DFT results

* hexagonal K3P(0001) surface (P63/mmc), 20.3 Å film: PBE+D3 E_vac − E_VBM 2.11 eV
* hexagonal PbZnS2 (P63mc), neutral Pb monovacancy (VPb), 32-atom cell: LDA total magnetic moment per cell 0.001 Bohr magnetons, maximum local spin moment 0.000 Bohr magnetons
* beta-SbO2(001) surface, 9.1 Å film: PBEsol surface formation energy 1.29 J/m^2
* M'-YTaO4 (P2/c), (010) surface, 5.5 Å film: PBE average nearest-neighbor distance ⟨dNN⟩ 1.947 Å, distance between the top and bottom atomic planes of the slab 4.567 Å, shortest interatomic distance 1.837 Å
* monoclinic In3Sb3SeTe2S6 (Cm): PBE+D3(BJ) mean interatomic distance between tellurium and its 3 nearest neighbouring atoms 2.884 Å, mean interatomic distance between sulfur and its 3 nearest neighbouring atoms 2.695 Å
* hexagonal H4PF (P63mc): PBEsol (remark: doubtful) cell parameter a 5.746 Å, cell parameter along the c axis 9.276 Å
* orthorhombic Fe4Pt2NiPdB4 (Amm2): PET-OMat-S (machine-learned potential) V/N 10.4 Å3/atom
* NbMn, (010)-oriented slab, about 11 Å thick ({110} on the underlying cubic axes), with Fe for the outermost Mn: RPBE work function 4.10 eV